Simulation summary

Task: estimate the r2SCAN on r2SCAN+rVV10 geometries result for an O atom (bonded to O and Si of the surface) of adsorbed atomic O on a-SiO2 with OH coverage of 4.1 nm⁻² (coverage 0.69 × 10¹⁴ cm⁻²) (remark: one small patch, and a learned potential made the glass; the surface is metastable, as it has a lower form; a bond of the surface opens; less sure, as electrons probably drifted into a level that the hole pulls down).
Answer: Bader charge of O (with the core hole, counting its charge) -0.46 e and adsorbate's gain of Bader electrons with the core hole (which overstates the charge transfer) 0.65

Q: What does r2SCAN ΔSCF on HSE06 geometries give for an N atom (bonded to 1 Al at 1.90 Å and 3 Ga at 1.96 Å; 1.0 Å into the Al0.5Ga0.5N from the interface at the Ga face (0001) of GaN) in a stack of epitaxial Al0.5Ga0.5N on GaN(0001) with no misfit strain relaxation (remark: atoms' shifts narrowly missed their lab check; one small model of the interface; the alloy is an ordered stand-in; includes this model's interface dipole)?
A: The core-level N 1s binding-energy shift (relative to the mean line inside the GaN) is 0.04 eV.

Task: estimate the G0W0 from r2SCAN + r2SCAN relaxation energies result for a F_P center in zinc-blende BP (F-43m) (remark: not converged with the cell's size; not checked against measurements).
Answer: transition level above valence band (+1/0) 0.84 eV and transition level above valence band (0/-1) 1.96 eV

Task: estimate the rev-vdW-DF2 result for an ordered monolayer of the alcohol C18H38O (R-OH → RO* + H*, R = octadecyl, H* on a surface anion) on bare α-Al2O3(0001) (3.41 molecules per nm², 2 per cell) (remark: not checked against measurements).
Answer: reaction energy per molecule (from the uncoated surface and the gas, negative if favourable) -3.15 eV and reaction energy per area (from the uncoated surface and the gas, negative if favourable) -10.7 eV/nm²

Q: What does PBE0-D3(BJ)//ωB97X-D3(BJ) give for the gas-phase dissociative ionization e⁻ + Ti(C5Me5)(OMe)2 → Ti(C5Me5)(OMe)⁺ + OCH3 + 2 e⁻ (remark: not checked against measurements)?
A: The thermochemical threshold energy at 0 K is 9.76 eV.

Q: What does r²SCAN give for Sn substituted at the W position in non-crystalline W2C (averaged over sites) (remark: a learned potential made the glass)?
A: The Bader charge of Sn is 0.39 e, the Bader volume of Sn is 16.6 Å³, the magnetic moment of Sn is 0.0 μB and the distance from Sn to its nearest atom is 2.42 Å.

Task: estimate the HSE06+rVV10 on r2SCAN+rVV10 geometries result for one Mo atom on free-standing monolayer 1H-MoS2 with a vacancy of one Mo and all its six S neighbours (remark: the same calculation in r2SCAN+rVV10 missed its lab check; the empty opening is metastable).
Answer: binding energy (at its deepest site, against the free atom, positive if bound) 5.98 eV, energy relative to the free atom (at the transition state for passing through) -5.67 eV, energy relative to an adatom on the pristine sheet (at its deepest site) -4.77 eV and energy relative to an adatom on the pristine sheet (at the transition state for passing through) -4.46 eV

Task: estimate the r²SCAN result for B segregated to the coincidence interface between Rh(111) and N-terminated wurtzite AlN(000-1) (substituting at the Rh site of greatest compression, areal density one solute per 0.75 nm², 4:3 cell matching, rotation angle 30°, AlN in-plane strains of -0.1% and -0.1%) (remark: not checked against measurements; an idealized interface, with no sites tried inside the AlN; the solute relaxes over 1 Å off that site).
Answer: segregation energy from an interstitial site in bulk Rh (negative if bound) 0.14 eV

Q: What does RPBE on rescaled r2SCAN geometries give for a freestanding [100]-oriented nanowire, 1.5 nm in diameter, of NiSi (Pnma) (76-atom Ni38Si38 repeat unit) (remark: not checked against measurements)?
A: The excess energy over the bulk crystal (0 K) is 0.298 eV/atom and the excess energy per nominal surface area (0 K) is 1.46 J/m².

Q: What does harmonic transition-state theory on optB88-vdW//rev-vdW-DF2 give for cleavage of hydrogen from surface-bound HCN, with CN and H both staying adsorbed, on NiSi2(111) terminated by silicon (remark: the same calculation in rev-vdW-DF2 missed its lab check on barriers)?
A: The log10 of the forward rate constant in s⁻¹ (200 °C) is 6.4, the log10 of the forward rate constant in s⁻¹ (300 °C) is 7.7, the log10 of the forward rate constant in s⁻¹ (400 °C) is 8.7, the log10 of the backward rate constant in s⁻¹ (300 °C, per site at unit coverages) is 4.4 and the log10 of the reaction probability per collision from the gas (300 °C) is -1.9.

Q: What does rev-vdW-DF2//r2SCAN+rVV10 give for the etch step (*Si)2Si(OH)2 + H2O(g) + H2O(g) → (*Si)Si(OH)3 + *SiH + H2O(g) (H2O breaking the Si-Si back bond, with a second H2O as the proton's relay; once the site has reacted with 1 H2O) on Si(111):H with one H per top Si (1.15 nm² slab cell) (remark: not checked against measurements; other bonds change too)?
A: The reaction energy (from the separated reactants to the separated products) is -0.63 eV, the reaction energy (from the separated reactants to the adsorbed products, before desorption) is -0.90 eV and the desorption energy of the gaseous product is 0.26 eV.

Q: What does r2SCAN+rVV10 give for a surface Ru atom (bonded to 9 Ru, and to I of the adsorbate; level with the adsorbate-free surface's top heavy atom; one of 5 alike) beside reacted SiH2I2 (split into Si (on Ru), 2 × H (on Ru) and 2 × I (on Ru)) on pristine Ru(0001) (coverage 0.99 × 10¹⁴ cm⁻²) (remark: other products may be lower)?
A: The shortest bond length Ru-Ru is 2.57 Å, the longest bond length Ru-Ru is 2.73 Å and the bond length Ru-I (to the adsorbate) is 2.72 Å.

Q: What does PBEsol + transition-state theory with r2SCAN vibrations give for the Pt adatom on Si-terminated I4/mmm Pt2Si(110) (ideal cut, lowest-energy termination) (remark: the same calculation in r2SCAN missed its lab check on pure metals' adatoms)?
A: The log10 of the defect's own diffusion coefficient in cm²/s at 300 °C (across [-110]) is -5.8, the log10 of the surface mass-transport diffusivity δD in cm³/s at 100 °C (across [-110], stoichiometric crystal) is -25.2, the log10 of the surface mass-transport diffusivity δD in cm³/s at 300 °C (across [-110], stoichiometric crystal) is -19.9 and the log10 of the surface mass-transport diffusivity δD in cm³/s at 400 °C (across [-110], stoichiometric crystal) is -18.4.

Task: estimate the RPBE//rev-vdW-DF2 result for the reaction of adsorbed MoO2Cl2 with adsorbed AlH3 to form adsorbed AlH3Cl and MoO2Cl on Mo(110) (remark: this method puts whole depositions too far uphill; a bond is so stretched that an adsorbate may be little more than its pieces).
Answer: reaction energy (each species adsorbed separately) -0.25 eV

Q: What does BEEF-vdW + harmonic transition-state theory on rescaled rev-vdW-DF2 geometries and vibrations give for outward diffusion of F at the Si-terminated CoSi2(111) surface (the most weakly bound atom of an adsorbed layer of 4.0 F atoms/nm² (2 per cell), with the others left on the surface, from its most stable site up to 2.58 Å deep to that on the surface) (remark: not checked against measurements; the thin clean slab is slightly more stable with its upper planes slid; metastable, as a structure with a displaced host atom lies lower)?
A: The log10 of the rate constant in s⁻¹ (200 °C) is 4.0, the log10 of the rate constant in s⁻¹ (300 °C) is 5.6 and the log10 of the rate constant in s⁻¹ (400 °C) is 6.7.

Q: What does HSE06 (partly with r2SCAN force constants) + T-matrix give for Hf on Ga's site in zinc-blende GaAs (F-43m) (charge +1) (remark: not checked against measurements; the defect's scattering is probably a little low; a weak resonance can come from the cell's size; from a small supercell, whose images affect the defect strongly)?
A: The resonant phonon-scattering frequency is 1.7 THz.